At the r2SCAN shifted to the HSE06 gap level, Pb2HgO2BrCl (Cm) shows a n_∞ of 2.23, a high-frequency dielectric constant of 4.97, a refractive index n (λ = 589 nm) of 2.33, a double refraction at long wavelengths of 0.101, a Δn(589 nm) of 0.115 and an Abbe number of 17.